Q: What does r2SCAN+rVV10 give for orthorhombic perovskite KNbO$_3$ (010) on top of monoclinic In$_6$S$_7$ (100)?
A: The separation work is 0.700 J/m^2, the shortest interfacial contact distance is 2.14 Å and the interface dipole Δ is -0.0634 eV.

Task: estimate the r2SCAN+rVV10 result for rhombohedral CdCl$_2$ (0001) on top of rhombohedral MgCN$_2$ (01$\bar{1}$2).
Answer: separation work 0.270 J/m^2, shortest interfacial contact distance 3.07 Å and interface dipole Δ -0.377 eV